DFT results

hydrogen-covered silicon (111) surface, reaction Ga(CH3)3(g) + H* → Ga(CH3)2* + CH4(g) (exchange with a surface group; the two bonds swap partners) at a surface Si atom, periodic surface cell, 1.15 nm² | RPBE//r2SCAN+rVV10 (remark: not checked against measurements) | adsorption energy before reaction (negative if bound): 0.19 eV | net reaction energy including product desorption, from separated reactants to separated products: -0.58 eV | E(adsorbed products) − E(separated reactants), before desorption: -0.39 eV | E_des of the gaseous product: -0.19 eV
hydrogen-covered germanium (110) surface, reaction Ga(CH3)3(g) + H* → Ga(CH3)2* + CH4(g) (exchange with a surface group; the two bonds swap partners) at a surface Ge atom, periodic surface cell, 1.36 nm² | rev-vdW-DF2//r2SCAN+rVV10 (remark: not checked against measurements) | adsorption energy before reaction (negative if bound): -0.39 eV | net reaction energy including product desorption, from separated reactants to separated products: -1.07 eV | E(adsorbed products) − E(separated reactants), before desorption: -1.20 eV | E_des of the gaseous product: 0.13 eV
α-cristobalite SiO2(101) at a hydroxyl coverage of 4.9 nm⁻² (one OH per silanol Si), reaction O-SiHCl2* + N2O → O-SiCl2(OH)* + N2 (oxidant's insertion; following O-H* + SiHCl3 → O-SiHCl2* + HCl; the grafted Si is bonded to one O of the surface), slab area 1.63 nm² per cell | HSE06-D3(BJ)//r2SCAN+rVV10 with a ωB97M-V cluster correction (remark: not checked against measurements) | reactant adsorption energy (negative if bound): -0.26 eV | reaction energy after byproduct desorption, relative to the separated reactants: -4.43 eV | energy of reaction with all products still adsorbed, relative to the isolated reactants: -4.56 eV | desorption energy E_des of the gaseous product: 0.12 eV
hydroxylated α-Al2O3(0001), with 15.3 bridging OH per nm², reaction O-H* + Sb(NMe2)3 → O-Sb(NMe2)2* + HNMe2 (first ligand exchange), 1.37 nm² cell | r2SCAN+rVV10 (remark: not checked against measurements) | adsorption energy before reaction (negative if bound): -0.85 eV | net reaction energy including product desorption, from separated reactants to separated products: -0.94 eV | reaction energy ΔE, separated reactants → separated products, at the most favorable site found: -1.07 eV | E(adsorbed products) − E(separated reactants), before desorption: -0.55 eV
β-Si3N4(0001) with NH2 and NH coverages of 6.0 and 6.0 nm⁻², etch step (*N)2(*NH)Sn(NH2) + HF(g) → (*N)2(*NH)SnF + NH3(g) (HF replacing NH2; Sn in place of the reacting Si atom), supercell cross-section 1.50 nm² | HSE06-D3(BJ)//r2SCAN+rVV10 with a ωB97M-V cluster correction (remark: not checked against measurements) | reactant adsorption energy (negative if bound): -0.76 eV | reaction energy ΔEr (free reactants → free products): -0.59 eV | reaction energy ΔEr (free reactants to adsorbed products, desorption excluded): -0.81 eV | desorption energy of the gas-phase product: 0.22 eV
fluorinated wurtzite ZnO(10-10), with 11.9 F per nm², ligand transfer F* + Al(CH3)2(OCH3) → OCH3* + AlF(CH3)2, which hands OCH3 to a top Zn atom (originally bonded to 4 F and 1 O), 1.34 nm² cell | r2SCAN+rVV10 (remark: not checked against measurements; the surface is metastable, as it has a lower form) | adsorption energy before reaction (negative if bound): -2.49 eV